Calculated properties

HSE06 on r2SCAN geometries predicts that an O atom (bonded to 1 In and 2 Ga; to 1 In, 1 Ga and 1 Zn without the defect; 2.31 Å from the defect) at an O vacancy holding one H (charge -1; as H on metal; the missing O was bonded to 2 In and 2 Ga; nearest metals Ga at 2.1 Å, In at 2.4 Å, Ga at 2.4 Å, In at 2.8 Å and In at 3.2 Å) in amorphous InGaZnO4 (cooled at 270 K/ps) (remark: such values missed their lab check; a learned potential made the glass; it may ionize in a larger cell; metals trap two of the electrons, and in HSE06 such forms are almost never as stable as charge +1; includes a lasting rearrangement of the glass) has an electric quadrupole coupling constant C_Q of the O-17 nucleus of 5.53 MHz.

HSE06 on r2SCAN geometries predicts that an O atom (bonded to 2 In and 1 Ga; 3.55 Å from the defect) at interstitial H (charge -1; as H on metal; nearest metals In at 1.8 Å, In at 2.2 Å, Ga at 2.9 Å, In at 3.0 Å and Zn at 3.7 Å) in amorphous mixed oxide of indium, gallium and zinc in the atomic proportions 3:1:1 (remark: such values missed their lab check; a learned potential made the glass; usually not the lowest form at this charge; includes a lasting rearrangement of the glass) has an electric quadrupole coupling constant C_Q of the O-17 nucleus of 4.70 MHz.

r2SCAN gives an O atom (bonded to 1 In, 1 Ga and 1 Zn; to 1 In, 2 Ga and 1 Zn without the defect; 3.87 Å from the defect) at an O vacancy (charge +2; the missing O was bonded to 1 In, 1 Ga and 1 Zn; nearest metals In at 2.2 Å, Ga at 2.5 Å, Zn at 2.7 Å, Zn at 3.0 Å and Ga at 3.8 Å) in amorphous mixed oxide of indium, gallium and zinc in the atomic proportions 1:3:2 (remark: such values missed their lab check; a learned potential made the glass; includes a lasting rearrangement of the glass) an electric quadrupole coupling constant C_Q of the O-17 nucleus of 2.83 MHz and a quadrupolar asymmetry parameter η_Q of 0.72.

HSE06 on r2SCAN geometries predicts that an O atom (bonded to 1 In and 2 Ga; 3.08 Å from the defect) at an O vacancy (charge 0; the missing O was bonded to 2 In and 2 Zn; nearest metals In at 1.3 Å, In at 1.8 Å, Zn at 2.3 Å, Zn at 2.7 Å and Ga at 3.5 Å) in amorphous mixed oxide of indium, gallium and zinc in the atomic proportions 2:1:1 (remark: such values missed their lab check; a learned potential made the glass; includes a lasting rearrangement of the glass) has an electric quadrupole coupling constant C_Q of the O-17 nucleus of 5.03 MHz.

r2SCAN gives an O atom (bonded to 1 In, 1 Ga and 1 Zn; 3.02 Å from the defect) at interstitial H (charge +1; as a hydroxyl; nearest metals Ga at 2.5 Å, In at 2.7 Å, Ga at 2.8 Å, Zn at 2.8 Å and In at 2.9 Å) in amorphous mixed oxide of indium, gallium and zinc in the atomic proportions 2:2:1 (remark: such values missed their lab check; a learned potential made the glass) an electric quadrupole coupling constant C_Q of the O-17 nucleus of 3.60 MHz and a quadrupolar asymmetry parameter η_Q of 0.50.

HSE06 on r2SCAN geometries gives an O atom (neighbours Ga at 1.83 Å (which has 4 O), Ga at 1.91 Å (3 O), Zn at 1.95 Å (4 O); 2.62 Å from the defect) at interstitial H (charge -1; as H on metal; nearest metals Ga at 1.6 Å, Zn at 2.4 Å, Ga at 3.0 Å, Ga at 3.2 Å and Zn at 3.3 Å) in amorphous Ga-Zn mixed oxide with a molar Ga-to-Zn ratio of 1:1 (remark: such values missed their lab check; a learned potential made the glass; usually not the lowest form at this charge) an electric quadrupole coupling constant C_Q of the O-17 nucleus of -4.64 MHz and a quadrupolar asymmetry parameter η_Q of 0.86.

LAK on r2SCAN geometries gives an O atom (bonded to 1 In and 3 Zn; 2.89 Å from the defect) at an O vacancy holding two H (charge +2; as one H on metal and a hydroxyl; the missing O was bonded to 3 In and 1 Zn; nearest metals In at 2.0 Å, Zn at 2.1 Å, In at 2.3 Å, In at 2.7 Å and Ga at 3.1 Å) in amorphous In-Ga-Zn oxide (In:Ga:Zn = 4:2:3) (remark: such values missed their lab check; a learned potential made the glass) an electric quadrupole coupling constant C_Q of the O-17 nucleus of 2.15 MHz.

r2SCAN gives an O atom (bonded to 2 Ga and 1 Zn at 1.83 to 1.91 Å) in amorphous mixed oxide of indium, gallium and zinc in the atomic proportions 1:3:6 (defect-free, melt-quenched sample 1) (remark: such values missed their lab check; a learned potential made the glass) an electric quadrupole coupling constant C_Q of the O-17 nucleus of 4.71 MHz and a quadrupolar asymmetry parameter η_Q of 0.42.

r2SCAN predicts that an O atom (neighbours In at 2.12 Å (which has 4 O), In at 2.16 Å (5 O), In at 2.19 Å (5 O), In at 2.55 Å (5 O); 2.62 Å from the defect) at interstitial H (charge -1; as H on metal; nearest metals In at 1.8 Å, In at 2.0 Å, In at 2.8 Å, In at 3.2 Å and In at 3.3 Å) in glassy In₂O₃ (remark: such values missed their lab check; a learned potential made the glass; usually not the lowest form at this charge) has an electric quadrupole coupling constant C_Q of the O-17 nucleus of 3.67 MHz and a quadrupolar asymmetry parameter η_Q of 0.42.

r2SCAN predicts that an O atom (bonded to 4 In; 2.75 Å from the defect) at an O vacancy holding one H (charge -1; as H on metal; the missing O was bonded to 4 In; nearest metals In at 1.8 Å, In at 2.0 Å, In at 2.6 Å, In at 2.8 Å and In at 3.4 Å) in amorphous mixed oxide of indium, gallium and zinc in the atomic proportions 4:1:1 (remark: such values missed their lab check; a learned potential made the glass; it may ionize in a larger cell; metals trap two of the electrons, and in HSE06 such forms are almost never as stable as charge +1) has an electric quadrupole coupling constant C_Q of the O-17 nucleus of -1.71 MHz and a quadrupolar asymmetry parameter η_Q of 0.02.

HSE06 on r2SCAN geometries predicts that an O atom (bonded to 3 Ga at 1.83 to 1.88 Å) in amorphous In-Ga-Zn oxide (In:Ga:Zn = 1:2:1) (defect-free, quenched sample 1) (remark: such values missed their lab check; a learned potential made the glass) has an electric quadrupole coupling constant C_Q of the O-17 nucleus of 5.51 MHz.

HSE06 on r2SCAN geometries gives an O atom (bonded to 2 Ga and 2 Zn; 3.09 Å from the defect) at an O vacancy holding one H (charge +1; as H on metal; the missing O was bonded to 2 Ga and 1 Zn; nearest metals Ga at 1.8 Å, Zn at 1.9 Å, Zn at 2.5 Å, Ga at 3.2 Å and Zn at 3.6 Å) in amorphous Ga-Zn mixed oxide with a molar Ga-to-Zn ratio of 1:2 (remark: such values missed their lab check; a learned potential made the glass; includes a lasting rearrangement of the glass) an electric quadrupole coupling constant C_Q of the O-17 nucleus of 1.67 MHz.

LAK on r2SCAN geometries gives an O atom (of a hydroxyl; neighbours Ga at 1.88 Å (which has 4 O), Zn at 2.03 Å (4 O), Zn at 2.14 Å (6 O); H at 1.020 Å; 1.02 Å from the defect) at interstitial H (charge +1; as a hydroxyl; nearest metals Ga at 2.3 Å, Ga at 2.3 Å, Zn at 2.7 Å, In at 2.8 Å and Zn at 3.0 Å) in amorphous In-Ga-Zn oxide (In:Ga:Zn = 2:1:2) (remark: such values missed their lab check; a learned potential made the glass; the sign means little, as η is near 1) an electric quadrupole coupling constant C_Q of the O-17 nucleus of -3.58 MHz and a quadrupolar asymmetry parameter η_Q of 0.95.

HSE06 on r2SCAN geometries gives an O atom (bonded to 3 In at 1.99 to 2.11 Å) in amorphous In-Zn oxide (In:Zn = 5:1) (defect-free, quenched sample 1) (remark: such values missed their lab check; a learned potential made the glass) an electric quadrupole coupling constant C_Q of the O-17 nucleus of 5.02 MHz.

LAK on r2SCAN geometries gives an O atom (bonded to 1 In and 3 Zn; 2.94 Å from the defect) at an O vacancy holding two H (charge +2; as one H on metal and a hydroxyl; the missing O was bonded to 2 In and 2 Zn; nearest metals In at 2.0 Å, Zn at 2.1 Å, In at 2.7 Å, Zn at 3.3 Å and Zn at 3.4 Å) in amorphous In-Zn mixed oxide with a molar In-to-Zn ratio of 2:1 (remark: such values missed their lab check; a learned potential made the glass) an electric quadrupole coupling constant C_Q of the O-17 nucleus of -0.40 MHz.

LAK on r2SCAN geometries gives an O atom (bonded to 2 In and 1 Ga; 3.73 Å from the defect) at an O vacancy (charge +2; the missing O was bonded to 1 In and 2 Ga; nearest metals Ga at 2.0 Å, Ga at 2.1 Å, In at 2.2 Å, Ga at 3.2 Å and In at 3.2 Å) in amorphous In-Ga oxide (In:Ga = 3:1) (remark: such values missed their lab check; a learned potential made the glass) an electric quadrupole coupling constant C_Q of the O-17 nucleus of 4.13 MHz.

LAK on r2SCAN geometries gives an O atom (bonded to 3 In and 1 Ga; 3.36 Å from the defect) at interstitial H (charge -1; as a hydroxyl; nearest metals Zn at 2.5 Å, Ga at 2.6 Å, Zn at 2.6 Å, Zn at 2.6 Å and In at 2.7 Å) in amorphous In-Ga-Zn oxide (In:Ga:Zn = 3:1:2) (remark: such values missed their lab check; a learned potential made the glass; it may ionize in a larger cell; metals trap two of the electrons, and in HSE06 such forms are almost never as stable as charge +1; includes a lasting rearrangement of the glass) an electric quadrupole coupling constant C_Q of the O-17 nucleus of 2.79 MHz.

r2SCAN gives an O atom (bonded to 3 Ga at 1.80 to 2.02 Å) in amorphous Ga2O3 (defect-free, quenched sample 1) (remark: such values missed their lab check; a learned potential made the glass; the sign means little, as η is near 1) an electric quadrupole coupling constant C_Q of the O-17 nucleus of 5.29 MHz and a quadrupolar asymmetry parameter η_Q of 0.92.

HSE06 on r2SCAN geometries predicts that an O atom (bonded to 3 Ga at 1.84 to 2.07 Å) in amorphous In-Ga mixed oxide with a molar In-to-Ga ratio of 1:5 (defect-free, melt-quenched sample 1) (remark: such values missed their lab check; a learned potential made the glass) has an electric quadrupole coupling constant C_Q of the O-17 nucleus of -4.02 MHz.

LAK on r2SCAN geometries predicts that an O atom (bonded to 4 In; 3.90 Å from the defect) at an O vacancy (charge 0; the missing O was bonded to 4 In; nearest metals In at 1.8 Å, In at 2.2 Å, In at 2.3 Å, In at 2.5 Å and In at 3.7 Å) in amorphous In-Ga-Zn oxide (In:Ga:Zn = 5:1:3) (remark: such values missed their lab check; a learned potential made the glass) has an electric quadrupole coupling constant C_Q of the O-17 nucleus of 2.12 MHz.

LAK on r2SCAN geometries predicts that an O atom (bonded to 3 In and 1 Zn; 3.86 Å from the defect) at interstitial H (charge +1; as a hydroxyl; nearest metals In at 2.6 Å, In at 2.7 Å, In at 2.7 Å, Ga at 2.9 Å and In at 3.0 Å) in amorphous mixed oxide of indium, gallium and zinc in the atomic proportions 10:1:1 (remark: such values missed their lab check; a learned potential made the glass) has an electric quadrupole coupling constant C_Q of the O-17 nucleus of -1.79 MHz.

HSE06 on r2SCAN geometries gives an O atom (bonded to 3 In and 1 Zn; 3.50 Å from the defect) at interstitial H (charge +1; as a hydroxyl; nearest metals In at 2.5 Å, In at 2.7 Å, In at 2.7 Å, Zn at 2.8 Å and Zn at 3.0 Å) in amorphous mixed oxide of indium, gallium and zinc in the atomic proportions 5:1:6 (remark: such values missed their lab check; a learned potential made the glass) an electric quadrupole coupling constant C_Q of the O-17 nucleus of 2.43 MHz.

HSE06 on r2SCAN geometries gives an O atom (bonded to 4 In; 3.26 Å from the defect) (the lower in coupling of 2 such) at interstitial H (charge +1; as a hydroxyl; nearest metals In at 2.4 Å, In at 2.6 Å, In at 2.7 Å, In at 2.7 Å and Ga at 2.9 Å) in amorphous In-Ga mixed oxide with a molar In-to-Ga ratio of 2:1 (remark: such values missed their lab check; a learned potential made the glass) an electric quadrupole coupling constant C_Q of the O-17 nucleus of -2.30 MHz.